Computed values

Crystal	Space group	System	Functional	Remark	Result
monoclinic HfO2	P21/c	Ca on Hf's site next to interstitial Cu, charge -1, atom: O with 1 Cu at 1.97 Å, 2 Hf at 2.04 to 2.10 Å and 1 Ca at 2.30 Å, 2.0 Å from the defect	r²SCAN ΔSCF	such values missed their lab check	core-level O 1s binding-energy shift (relative to the same site in the perfect crystal) -0.31 eV; core-level O 1s binding-energy shift (relative to the mean over O's sites in the perfect crystal) -0.56 eV; initial-state part of the O 1s shift (relative to the same site in the perfect crystal) -0.23 eV; final-state (screening) part of the O 1s shift (relative to the same site in the perfect crystal) -0.08 eV
amorphous Ga-Zn mixed oxide with a molar Ga-to-Zn ratio of 2:1	-	O atom (neighbours Ga at 1.86 Å (which has 4 O), Ga at 1.89 Å (4 O), Ga at 1.90 Å (4 O)), quenched sample no. 8, free of defects	LAK ΔSCF on r²SCAN geometries	not checked against measurements; a learned potential made the glass	core-level O 1s binding-energy shift (relative to its element's mean in the defect-free film) 0.51 eV
orthorhombic-phase (100) Hf0.5Zr0.5O2 on top of a-SiO2	-	O atom (bonded to 3 Si at 1.69 to 1.78 Å; 4.2 Å from the defect's centre; 6.3 Å into the amorphous SiO2 from the other interface) at an O vacancy (charge +2; 3.0 Å into the amorphous SiO2 from the interface) in a stack	HSE06 ΔSCF	atoms' shifts narrowly missed their lab check; one small model of the interface; the alloy is an ordered stand-in; includes this model's interface dipole	core-level O 1s binding-energy shift (relative to the mean line inside the orthorhombic Hf0.5Zr0.5O2 without the defect) 5.05 eV
clean Pd(111)	-	O atom (bonded to Ru, and to Pd of the surface; one of 3 alike) of intact adsorbed RuO4, coverage 0.95 × 10¹⁴ cm⁻²	PBEsol ΔSCF on r²SCAN+rVV10 geometries	not checked against measurements	core-level O 1s binding-energy shift (relative to O bonded to Ru in gaseous RuO4, after adding the adsorbate-free surface's work function) -4.14 eV
amorphous Ga-Zn oxide (Ga:Zn = 1:2)	-	O atom (neighbours Ga at 1.78 Å (which has 3 O), Zn at 1.94 Å (4 O), Zn at 2.05 Å (4 O); 2.56 Å from the defect) at an O vacancy (charge +2; the missing O was bonded to 1 Ga and 2 Zn; nearest metals Zn at 2.1 Å, Zn at 2.1 Å, Ga at 2.5 Å, Zn at 2.9 Å and Zn at 3.3 Å)	r²SCAN ΔSCF	not checked against measurements; a learned potential made the glass; includes a lasting rearrangement of the glass; without the cell's charged background, about 0.2 eV higher per unit of positive charge	core-level O 1s binding-energy shift (relative to its element's mean in the defect-free film) 0.67 eV
Ti3AlC(001)/m-HfO2(001)/Ti3AlC(001) stack	-	O atom (bonded to 3 Hf at 2.06 to 2.36 Å and 1 Ti at 2.26 Å; 3.9 Å from the defect's centre; 3.1 Å into the monoclinic HfO2(001) from the electrode's outer plane) at Cl on C's site (0.8 Å into the electrode from the electrode's outer plane) in a stack	PBEsol ΔSCF on r²SCAN geometries	atoms' shifts narrowly missed their lab check; one small model of the interface; includes a wider rearrangement of the stack; the stack's own moments are left out; the shift's zero is unsure by a few tenths of an eV	core-level O 1s binding-energy shift (relative to the mean line 3 to 5.5 Å from the metal in the monoclinic HfO2(001) without the defect) -0.12 eV; initial-state part of the O 1s shift (relative to the mean line 3 to 5.5 Å from the metal in the monoclinic HfO2(001) without the defect) 0.17 eV; final-state (screening) part of the O 1s shift (relative to the mean line 3 to 5.5 Å from the metal in the monoclinic HfO2(001) without the defect) -0.29 eV
amorphous In-Zn mixed oxide with a molar In-to-Zn ratio of 2:1	-	O atom (of a hydroxyl; neighbours Zn at 2.11 Å (which has 4 O), In at 2.35 Å (6 O), In at 2.44 Å (6 O); H at 0.972 Å; 0.97 Å from the defect) at interstitial H (charge +1; as a hydroxyl; nearest metals Zn at 2.4 Å, In at 2.8 Å, In at 2.8 Å, In at 2.9 Å and In at 3.2 Å)	LAK ΔSCF on r²SCAN geometries	a learned potential made the glass; without the cell's charged background, about 0.2 eV higher per unit of positive charge	core-level O 1s binding-energy shift (relative to its element's mean in the defect-free film) 2.04 eV
HfSiO4	I41/amd, #141	P–H defect pair (P_{Si}–H_{i}), charge 0, atom: O with 1 P at 1.63 Å and 2 Hf at 2.12 to 2.17 Å, 1.6 Å from the defect	PBEsol ΔSCF on r²SCAN geometries	such values missed their lab check	core-level O 1s binding-energy shift (relative to the perfect crystal) 0.12 eV
amorphous mixed oxide of indium, gallium and zinc in the atomic proportions 2:3:1	-	hydroxyl's O at interstitial H (charge -1; with two electrons trapped on metals)	LAK ΔSCF on r²SCAN geometries	a learned potential made the glass; without the cell's charged background, about 0.2 eV higher per unit of positive charge; some sites may ionize in a larger cell; some sites aren't minima in HSE06; some sites include a lasting rearrangement of the glass; most sites are probably less stable than at charge +1	core-level O 1s binding-energy shift (relative to its element's mean in the defect-free film, mean over 34 sites) 1.01 eV; core-level O 1s binding-energy shift (relative to its element's mean in the defect-free film, lowest of 34 sites) 0.03 eV; core-level O 1s binding-energy shift (relative to its element's mean in the defect-free film, highest of 34 sites) 2.38 eV; core-level O 1s binding-energy shift (relative to its element's mean in the defect-free film, mean over the 3 sites where it's bonded to 2 Ga) 1.35 eV; core-level O 1s binding-energy shift (relative to its element's mean in the defect-free film, mean over the 6 sites where it's bonded to 2 In and 1 Ga) 1.54 eV; core-level O 1s binding-energy shift (relative to its element's mean in the defect-free film, mean over the 4 sites where it's bonded to 2 In and 1 Zn) 0.74 eV
HfO2 on InGaZnO4 (both amorphous)	-	O atom (bonded to 2 Ga at 1.81 to 1.82 Å with an angle of 110°; 3.7 Å from the defect's centre; 4.4 Å into the amorphous InGaZnO4 from the interface) at a Ga vacancy with added 2 H (charge -1; 4.0 Å into the amorphous InGaZnO4 from the interface) in a stack	PBEsol ΔSCF on HSE06 geometries	atoms' shifts narrowly missed their lab check; one small model of the interface; includes a wider rearrangement of the stack; the passivant doesn't stay bonded at the defect	core-level O 1s binding-energy shift (relative to the mean line inside the amorphous InGaZnO4 without the defect) -0.28 eV; initial-state part of the O 1s shift (relative to the mean line inside the amorphous InGaZnO4 without the defect) -0.45 eV; final-state (screening) part of the O 1s shift (relative to the mean line inside the amorphous InGaZnO4 without the defect) 0.17 eV
bare β-Si3N4(0001)	-	O atom (bonded to C; O-C 1.14 Å; one of 2 alike) of intact adsorbed dicobalt hexacarbonyl tert-butylacetylene, coverage 0.67 per nm²	PBEsol ΔSCF on r²SCAN+rVV10 geometries	not checked against measurements; the surface is metastable, as it has a lower form; partly dissociated, with a bond stretched by over 18%; at best metastable, as a reacted form is lower; a bond of the surface opens; less sure, as electrons probably drifted into a level that the hole pulls down	core-level O 1s binding-energy shift (relative to O bonded to C in gaseous CCTBA) -0.66 eV
HfZrO4	Pc	N on O's site next to Sc on Hf's site, polar orthorhombic phase, Hf and Zr in alternate (001) planes, charge +2, on the O site with 2 Hf at 2.04 to 2.13 Å and 1 Zr at 2.17 Å, atom: O with 1 N at 1.47 Å, 1 Sc at 2.12 Å, 1 Zr at 2.31 Å and 1 Hf at 2.64 Å, 1.5 Å from the defect	PBEsol ΔSCF on r²SCAN geometries	such values missed their lab check	core-level O 1s binding-energy shift (relative to the same site in the perfect crystal) 2.17 eV; core-level O 1s binding-energy shift (relative to the mean over O's sites in the perfect crystal) 1.95 eV
amorphous mixed oxide of indium, gallium and zinc in the atomic proportions 2:1:3	-	O atom (neighbours Ga at 1.86 Å (which has 4 O), Zn at 1.99 Å (4 O), Zn at 2.09 Å (4 O), In at 2.18 Å (6 O)), quenched sample no. 7, free of defects	LAK ΔSCF on r²SCAN geometries	not checked against measurements; a learned potential made the glass	core-level O 1s binding-energy shift (relative to its element's mean in the defect-free film) 0.83 eV
amorphous SiO2 on amorphous InGaZnO4	-	O atom (bonded to 1 H at 0.97 Å, 1 Zn at 2.12 Å and 2 In at 2.16 to 2.26 Å; bonded to the added H; 2.1 Å into the amorphous InGaZnO4 from the interface) at a Ga vacancy with added 2 H (charge +1; 2.1 Å into the amorphous InGaZnO4 from the interface) in a stack	PBEsol ΔSCF on HSE06 geometries	atoms' shifts narrowly missed their lab check; one small model of the interface; includes a wider rearrangement of the stack; an unsure alignment; atoms move off their sites	core-level O 1s binding-energy shift (relative to the mean line inside the amorphous InGaZnO4 without the defect) 1.53 eV; initial-state part of the O 1s shift (relative to the mean line inside the amorphous InGaZnO4 without the defect) 0.79 eV; final-state (screening) part of the O 1s shift (relative to the mean line inside the amorphous InGaZnO4 without the defect) 0.74 eV
Si(001) with an overlayer of SiO2 (model 2)	-	O atom (bonded to 2 Si at 1.62 Å with an angle of 132°; 3.2 Å from the defect's centre; 4.8 Å into the amorphous SiO2 from the other interface) at interstitial H (charge -1; 3.8 Å into the amorphous SiO2 from the interface) in a stack	HSE06 ΔSCF	atoms' shifts narrowly missed their lab check; one small model of the interface	core-level O 1s binding-energy shift (relative to the mean line inside the amorphous SiO2 without the defect) -0.55 eV
(001)-oriented anatase TiO2 after surface hydroxylation (4.7 × 10¹⁴ terminal OH groups/cm²)	-	O atom (in CH3O3S; bonded to S, and to Ti of the surface; one of 2 alike) of reacted MeSO3H (split into CH3O3S (on Ti) and H (on O)), coverage 0.78 × 10¹⁴ cm⁻²	HSE06 ΔSCF on r²SCAN+rVV10 geometries	not checked against measurements; the real surface's full reconstruction is left out; other products may be lower	core-level O 1s binding-energy shift (relative to O bonded to S in gaseous MeSO3H) -0.68 eV
hydroxyl-covered hexagonal La2O3(0001) bearing 10.0 OH groups per square nanometer	-	surface O atom (bonded to 3 La, and to Al of the adsorbate; 0.3 Å below the adsorbate-free surface's top heavy atom) beside the adsorbed product of the step O-AlMeCl* + H2O → O-AlCl(OH)* + CH4 (earlier: AlMe2Cl monomer binds at O-H and loses Me as CH4), coverage 0.83 × 10¹⁴ cm⁻²	PBEsol ΔSCF on r²SCAN+rVV10 geometries	its lab check passed, but had no case like this; one of several forms of this termination; the surface is metastable, as it has a lower form; the substrate's O line converged slowly; the product may have lower forms; a little less sure, as it converged slowly	core-level O 1s binding-energy shift (relative to the substrate's own line) 0.65 eV
clean Co(0001)	-	O atom (in C11H10Co2O5; bonded to C, and to Co of the surface; one of 3 alike) of the adsorbed product of the step CCTBA → CO* + C11H10Co2O5* (CCTBA dissociates at its Co-C bond), coverage 1.19 × 10¹⁴ cm⁻²	r²SCAN ΔSCF on r²SCAN+rVV10 geometries	not checked against measurements; the product may have lower forms	core-level O 1s binding-energy shift (relative to O bonded to C in gaseous CCTBA, after adding the adsorbate-free surface's work function) -3.42 eV; initial-state part of the O 1s shift (relative to O bonded to C in gaseous CCTBA, after adding the adsorbate-free surface's work function) -0.47 eV; final-state (screening) part of the O 1s shift (relative to O bonded to C in gaseous CCTBA, after adding the adsorbate-free surface's work function) -2.95 eV
amorphous Al2O3 on amorphous InGa3Zn2O8	-	O atom (bonded to 3 Al at 1.77 to 1.84 Å; 3.1 Å from the defect's centre; 3.4 Å into the amorphous Al2O3 from the interface) at an O vacancy (charge 0; 1.2 Å into the amorphous Al2O3 from the interface) in a stack	HSE06 ΔSCF	atoms' shifts narrowly missed their lab check; one small model of the interface; includes a wider rearrangement of the stack; atoms move off their sites	core-level O 1s binding-energy shift (relative to the same atom without the defect) 0.37 eV
Al2O3 on InGaZn4O7 (both amorphous)	-	O atom (bonded to 3 Al at 1.83 Å; 2.5 Å from the defect's centre; 5.0 Å into the amorphous Al2O3 from the interface) at an O vacancy with added N (charge -1; 5.3 Å into the amorphous Al2O3 from the interface) in a stack	HSE06 ΔSCF	atoms' shifts narrowly missed their lab check; one small model of the interface	core-level O 1s binding-energy shift (relative to the same atom without the defect) -1.22 eV
wurtzite ZnO	P63mc, #186	Cu–Li defect pair (Cu_{Zn}–Li_{i}), charge 0, atom: O with 1 Cu at 1.85 Å, 3 Zn at 1.99 to 2.02 Å and 1 Li at 2.17 Å, 1.8 Å from the defect	r²SCAN ΔSCF	such values missed their lab check	core-level O 1s binding-energy shift (relative to the perfect crystal) 0.30 eV; initial-state part of the O 1s shift (relative to the perfect crystal) 0.33 eV; final-state (screening) part of the O 1s shift (relative to the perfect crystal) -0.03 eV
a-Al2O3 on (-201)-oriented β-Ga2O3	-	O atom (bonded to 3 Al at 1.78 to 1.93 Å; 2.3 Å from the defect's centre; 4.3 Å into the amorphous Al2O3 from the interface) at an O vacancy (charge 0; 2.6 Å into the amorphous Al2O3 from the interface) in a stack	HSE06 ΔSCF	atoms' shifts narrowly missed their lab check; one small model of the interface; the glass has partly ordered; includes this model's interface dipole	core-level O 1s binding-energy shift (relative to the mean line inside the β-Ga2O3 without the defect) -0.57 eV
4H-SiC	P63mc	O on C's site next to S on C's site, 4H polytype, charge +2, on the C site with 4 Si at 1.89 Å, atom: O with 3 Si at 1.76 to 1.95 Å, part of the defect	HSE06 ΔSCF on r²SCAN geometries	such values missed their lab check	core-level O 1s binding-energy shift (relative to O on C's site at charge +2) -1.09 eV
corundum (Al2O3)	-	C–La defect pair (CAl–LaAl), charge -1, atom: O with 3 Al at 1.77 to 1.86 Å and 1 La at 3.01 Å, 2.5 Å from the defect	PBEsol ΔSCF on r²SCAN geometries	such values missed their lab check	core-level O 1s binding-energy shift (relative to the perfect crystal) -1.80 eV
amorphous In-Ga mixed oxide with a molar In-to-Ga ratio of 2:1	-	O atom (of those within 4 Å) whose 1s level changes most at an O vacancy (charge 0)	r²SCAN ΔSCF	not checked against measurements; a learned potential made the glass; some sites may ionize in a larger cell; some sites aren't minima in HSE06; some sites include a lasting rearrangement of the glass	core-level O 1s binding-energy shift (relative to its element's mean in the defect-free film, mean over the 8 sites where it's bonded to 3 In and 1 Ga) 0.19 eV; core-level O 1s binding-energy shift (relative to its element's mean in the defect-free film, mean over the 3 sites where it's bonded to 4 In) 0.01 eV; core-level O 1s binding-energy shift (relative to its element's mean in the defect-free film, mean over the 5 sites where it's bonded to 1 In and 2 Ga) 0.31 eV
amorphous Al2O3 layer on a bixbyite-structured In2O3(001) substrate	-	O atom (bonded to 2 Al at 1.85 to 2.01 Å and 2 In at 2.24 to 2.37 Å; 1.9 Å from the defect's centre; 0.4 Å into the amorphous Al2O3 from the interface) at an O vacancy (charge +2; 0.1 Å into the amorphous Al2O3 from the interface) in a stack	HSE06 ΔSCF	atoms' shifts narrowly missed their lab check; one small model of the interface; includes a wider rearrangement of the stack; includes this model's interface dipole	core-level O 1s binding-energy shift (relative to the mean line inside the bixbyite In2O3 without the defect) 1.92 eV
rhombohedral perovskite LaAlO3	-	Mg–H defect pair (Mg_{Al}–H_{i}), charge 0, atom: O with 1 H at 0.99 Å, 1 Al at 1.90 Å, 1 Mg at 2.10 Å and 4 La at 2.56 to 2.98 Å, 1.0 Å from the defect	r²SCAN ΔSCF	such values missed their lab check	core-level O 1s binding-energy shift (relative to the perfect crystal) 2.19 eV; initial-state part of the O 1s shift (relative to the perfect crystal) 1.61 eV; final-state (screening) part of the O 1s shift (relative to the perfect crystal) 0.58 eV
ZrO2 on Al2O3 (both amorphous)	-	O atom (bonded to 3 Zr at 2.05 to 2.11 Å; 2.3 Å from the defect's centre; 1.6 Å into the amorphous ZrO2 from the interface) at an O vacancy (charge -1; spin moment 1 μB; 1.9 Å into the amorphous ZrO2 from the interface) in a stack	PBEsol ΔSCF on HSE06 geometries	atoms' shifts narrowly missed their lab check; one small model of the interface; the mean of any spin-split line	core-level O 1s binding-energy shift (relative to the mean line inside the amorphous ZrO2 without the defect) 0.04 eV
Al2O3 on InGaZnO4 (both amorphous)	-	O atom (bonded to 3 Al at 1.73 to 1.95 Å; 3.0 Å from the defect's centre; 3.1 Å into the amorphous Al2O3 from the interface) at an O vacancy with added Cl (charge +1; 2.1 Å into the amorphous Al2O3 from the interface) in a stack	PBEsol ΔSCF on HSE06 geometries	atoms' shifts narrowly missed their lab check; one small model of the interface; includes a wider rearrangement of the stack	core-level O 1s binding-energy shift (relative to the same atom without the defect) 0.66 eV; initial-state part of the O 1s shift (relative to the same atom without the defect) 0.67 eV; final-state (screening) part of the O 1s shift (relative to the same atom without the defect) -0.01 eV
amorphous HfO2 on amorphous InGaZn4O7	-	O atom (bonded to 1 Si at 1.70 Å, 1 Ga at 1.99 Å and 1 In at 2.14 Å; bonded to the added Si; 3.3 Å into the amorphous InGaZn4O7 from the interface) at Si on Zn's site with added H (charge +3; 3.7 Å into the amorphous InGaZn4O7 from the interface) in a stack	r²SCAN ΔSCF on HSE06 geometries	atoms' shifts narrowly missed their lab check; one small model of the interface; includes a wider rearrangement of the stack	core-level O 1s binding-energy shift (relative to the mean line inside the amorphous InGaZn4O7 without the defect) 2.08 eV
clean a-InGaZnO4 slab	-	surface O atom (bonded to Ga and In, and to In of the adsorbate; 0.1 Å below the adsorbate-free surface's top heavy atom) beside adsorbed InCp (with a ligand detached from its metal), coverage 0.86 × 10¹⁴ cm⁻²	r²SCAN ΔSCF on r²SCAN+rVV10 geometries	its lab check passed, but had no case like this; one small patch, and a learned potential made the glass; partly dissociated, with a bond stretched by over 18%	core-level O 1s binding-energy shift (relative to the substrate's own line) 0.22 eV; initial-state part of the O 1s shift (relative to the substrate's own line) 0.24 eV; final-state (screening) part of the O 1s shift (relative to the substrate's own line) -0.02 eV
Si4O5N2 on Si(001)	-	O atom (bonded to 2 Si at 1.68 Å with an angle of 145°; 3.7 Å from the defect's centre; 2.7 Å into the amorphous Si4O5N2 from the other interface) at interstitial H (charge +1; 4.9 Å into the amorphous Si4O5N2 from the interface) in a stack	PBEsol ΔSCF on HSE06 geometries	atoms' shifts narrowly missed their lab check; one small model of the interface	core-level O 1s binding-energy shift (relative to the mean line inside the amorphous Si4O5N2 without the defect) 0.57 eV; initial-state part of the O 1s shift (relative to the mean line inside the amorphous Si4O5N2 without the defect) 0.93 eV; final-state (screening) part of the O 1s shift (relative to the mean line inside the amorphous Si4O5N2 without the defect) -0.36 eV